Simulation summary

Na3Mg2SbO6 [C2/m, monoclinic] / r²SCAN shifted to the HSE06 gap / onset of direct absorption at 1 per μm 5.29 eV / calculated onset above band gap 0.15 eV / onset of direct absorption at 10 per μm 5.65 eV / direct absorption at 589 nm 0.00 per μm / efficiency of an ideal solar cell 0.5 μm thick by direct absorption 0.0 %